Simulation summary

| Compound | Symmetry | Functional | Remark | Result |
|---|---|---|---|---|
| orthorhombic Y2CoCuGe4 | No. 38 | DFT-r2SCAN | - | (ρλ)_max (worst transport axis) 32.0 ×10⁻¹⁶ Ω m² |
| hexagonal CaMnOS | No. 186 | DFT-r2SCAN | - | calculated energy gap 2.5 eV |
| triclinic C12H12Br3N2Sb | No. 2 | r2SCAN+rVV10 | - | electron effective mass m* 2.20 m_0 |
| monoclinic LaSc5Sb6 | No. 12 | r2SCAN+rVV10 | - | bulk modulus B 68 GPa |
| hexagonal LuPdIn | No. 189 | DFT-r2SCAN | - | volume per atom 21 Å³ per atom |
| Y3RuZn8 | R3m | DFT-r2SCAN | - | shortest Zn–Zn distance 2.56 angstrom; minimum Y–Ru interatomic distance 2.83 angstrom; minimum Y–Zn interatomic distance 2.94 angstrom |
| TaWIr2 | Pmmm | DFT-r2SCAN | - | (ρλ)_max (worst transport axis) 7.93 ×10⁻¹⁶ Ω m² |
| monoclinic Mg4IrAg | No. 12 | DFT-r2SCAN | metallic, and in good metals electrons carry most of the heat | K/μ 1.78; longitudinal sound velocity 4.32 km s⁻¹; sound velocity vT (shear mode) 2.45 km s⁻¹; average elastic wave velocity vm 2.72 km s⁻¹; Debye temp. 309 K; lower limit of lattice thermal conductivity 0.75 W/(m K) |
| monoclinic Ag3Ga3Al2 | No. 12 | DFT-r2SCAN | - | Ag 4d orbital occupancy per atom 9.7; band center ε_4d − EF of occupied Ag states -5.63 eV; Ga 4s orbital occupancy per atom 1.3; band center ε_4s − EF of occupied Ga states -6.10 eV; Ga 4p orbital occupancy per atom 2.2; band center ε_4p − EF of occupied Ga states -3.53 eV |
| rhombohedral Zn2FeSbO6 | No. 146 | r2SCAN+U shifted to the HSE06 gap | - | E_onset (direct absorption, α = 1/μm) 3.84 eV; calculated absorption onset relative to the band gap 0.21 eV; E_onset (direct absorption, α = 10/μm) 3.99 eV; direct absorption coefficient at 589 nm 0.00 per μm; photovoltaic efficiency limit of a 0.5 μm film from direct optical transitions 0.2 % |
| trigonal Sr3RhRu2O9 | No. 164 | DFT-r2SCAN | - | μ_Rh 0.48 Bohr magnetons; μ_Ru 1.41 Bohr magnetons |
| orthorhombic ScRhGa2 | No. 63 | DFT-r2SCAN | - | (ρλ)_max (worst transport axis) 12.8 ×10⁻¹⁶ Ω m² |